Calculated properties

formula  system  functional  remark  result
amorphous In-Ga oxide (In:Ga = 1:5)  O atom (bonded to 3 Ga; 3.20 Å from the defect) at interstitial H (charge -1; as H on metal; nearest metals Ga at 1.6 Å, Ga at 2.3 Å, Ga at 2.4 Å, Ga at 2.9 Å and In at 3.2 Å)  r²SCAN  such values missed their lab check; a learned potential made the glass; usually not the lowest form at this charge  oxygen-17 quadrupolar coupling C_Q 4.01 MHz; EFG asymmetry parameter η 0.24
amorphous multicomponent oxide with In, Ga and Zn cations in a mole ratio of 2:1:3  O atom (bonded to 2 In, 1 Ga and 1 Zn; to 2 In and 1 Zn without the defect; 2.82 Å from the defect) at interstitial H (charge -1; as a hydroxyl; nearest metals Zn at 2.3 Å, In at 2.5 Å, Zn at 2.6 Å, In at 2.8 Å and In at 2.8 Å)  LAK on r2SCAN geometries  such values missed their lab check; a learned potential made the glass; it may ionize in a larger cell; metals trap two of the electrons, and in HSE06 such forms are almost never as stable as charge +1  oxygen-17 quadrupolar coupling C_Q -2.14 MHz
amorphous multicomponent oxide with In, Ga and Zn cations in a mole ratio of 1:2:1  O atom (bonded to 1 In and 2 Ga; 2.86 Å from the defect) at interstitial H (charge -1; as a hydroxyl; nearest metals Ga at 2.2 Å, Zn at 2.4 Å, Zn at 2.5 Å, Ga at 2.5 Å and Zn at 2.6 Å)  HSE06 on r2SCAN geometries  such values missed their lab check; a learned potential made the glass; metals trap two of the electrons, and in HSE06 such forms are almost never as stable as charge +1; includes a lasting rearrangement of the glass  oxygen-17 quadrupolar coupling C_Q 5.90 MHz
amorphous multicomponent oxide with In, Ga and Zn cations in a mole ratio of 2:1:1  O atom (bonded to 3 In and 1 Zn; 2.61 Å from the defect) at interstitial H (charge -1; as H on metal; nearest metals In at 1.8 Å, Ga at 1.9 Å, Ga at 2.7 Å, Ga at 3.2 Å and In at 3.2 Å)  r²SCAN  such values missed their lab check; a learned potential made the glass; the structure isn't a minimum in HSE06; usually not the lowest form at this charge; includes a lasting rearrangement of the glass  oxygen-17 quadrupolar coupling C_Q 2.34 MHz; EFG asymmetry parameter η 0.47